Calculations on Si on Ga's site in Sr2GaTaO6 [I4/m] with r²SCAN with HSE06 band edges (remark: further charges may be stable) yield a charge-state transition level (1+/0) referenced to the VBM of 4.85 eV and a charge-state transition level (1+/0) under the CBM of 0.81 eV.
With DD-RSH-CAM, we obtain for a vacant Y site in YScO₂Se [P2₁/m] a charge-state transition level (1-/3-) referenced to the VBM of 1.25 eV and a charge-state transition level (1-/3-) under the CBM of 2.58 eV.